Computed values

Formula	Case	Theory	Remark	Binding energy offset of the zinc 2p3/2 photoemission peak from the substrate's own peak [eV]
bare non-crystalline InGaZnO₄	surface Zn atom (bonded to 3 O, and to As of the adsorbate; 1.6 Å below the adsorbate-free surface's top heavy atom) beside intact adsorbed AsH3, surface coverage 0.86 nm⁻²	HSE06 ΔSCF on r2SCAN+rVV10 geometries	its lab check passed, but had no case like this; one small patch, and a learned potential made the glass	0.52
hydroxylated wurtzite ZnO(0001) surface with 5.6 OH per nm² in bridge sites	surface Zn atom (bonded to 3 O, and to F of the adsorbate; 1.5 Å below the adsorbate-free surface's top heavy atom) beside the adsorbed product of the step O-H* + WF6 → O-WF5* + HF, surface coverage 0.92 nm⁻²	HSE06 ΔSCF on r2SCAN+rVV10 geometries	its lab check passed, but had no case like this; the slab has an unscreened polarization field; the slab's own field lowers the top's lines by roughly 0.2 eV against the substrate's; the product may have lower forms	0.20